Calculated properties

Within r²SCAN, GeIrS (space group P21/c, no. 14) is found to have a phonon contribution to the Helmholtz free energy (T = 50 K) of 42 meV/atom, a phonon contribution to the Helmholtz free energy (T = 100 K) of 40 meV/atom, a phonon contribution to the Helmholtz free energy (T = 200 K) of 27 meV/atom, a phonon contribution to the Helmholtz free energy (T = 298 K) of 5 meV/atom, a phonon contribution to the Helmholtz free energy (T = 600 K) of -106 meV/atom and a phonon contribution to the Helmholtz free energy (T = 1000 K) of -311 meV/atom.
Within r²SCAN, LaBiAl2O6 (space group Imm2) is found to have a phonon contribution to the Helmholtz free energy (T = 50 K) of 68 meV/atom, a phonon contribution to the Helmholtz free energy (T = 100 K) of 66 meV/atom, a phonon contribution to the Helmholtz free energy (T = 200 K) of 57 meV/atom, a phonon contribution to the Helmholtz free energy (T = 298 K) of 41 meV/atom, a phonon contribution to the Helmholtz free energy (T = 600 K) of -44 meV/atom and a phonon contribution to the Helmholtz free energy (T = 1000 K) of -213 meV/atom.
Within r²SCAN, ZnPtF6 (space group R-3, no. 148) is found to have a phonon contribution to the Helmholtz free energy (T = 50 K) of 55 meV/atom, a phonon contribution to the Helmholtz free energy (T = 100 K) of 53 meV/atom, a phonon contribution to the Helmholtz free energy (T = 200 K) of 41 meV/atom, a phonon contribution to the Helmholtz free energy (T = 298 K) of 21 meV/atom, a phonon contribution to the Helmholtz free energy (T = 600 K) of -80 meV/atom and a phonon contribution to the Helmholtz free energy (T = 1000 K) of -270 meV/atom.
Within r²SCAN, Mn3Co4Al (space group I4/mmm) is found to have a phonon contribution to the Helmholtz free energy (T = 50 K) of 45 meV/atom, a phonon contribution to the Helmholtz free energy (T = 100 K) of 44 meV/atom, a phonon contribution to the Helmholtz free energy (T = 200 K) of 34 meV/atom, a phonon contribution to the Helmholtz free energy (T = 298 K) of 14 meV/atom, a phonon contribution to the Helmholtz free energy (T = 600 K) of -87 meV/atom and a phonon contribution to the Helmholtz free energy (T = 1000 K) of -280 meV/atom.